formula  symmetry  method  formation energy [eV/atom]
wakefieldite-(Nd) (VNdO₄)  -  HSE06  -3.12
Sr3Sc4O9  R3  r2SCAN+rVV10  -3.58
Mo₂O₈P  P2₁2₁2₁  r2SCAN+U  -2.10
ZnC₂S₂O₆F₆  R3̄  r2SCAN+rVV10  -1.60
MnGdO₄  I4₁/amd  r2SCAN  -2.60
CrCaP₂O₇  P1̄  r2SCAN+U  -2.72
Al₂La₂SrO₇  Cmcm  r2SCAN  -3.52
Ge5Te6  R-3m  r2SCAN  -0.02
SnLi₂TeO₆  Pnn2  HSE06+D3  -1.71
YTi2Pd9  P4/mmm  r2SCAN  -0.74
NbMn3Pd12  P4/mmm  r2SCAN  -0.40
Ga₇BiAg₈Te₈S₈  P1  HSEsol  -0.43
Zr8N5  P-4m2  r2SCAN  -1.52
Ta₈Zn₁₅MgN₂₄  P1  r2SCANh  -0.74
V₂TiBaO₈  P3̄m1  r2SCAN  -2.98
InCu₂BSe₄  I4̄2m  r2SCAN+rVV10  -0.34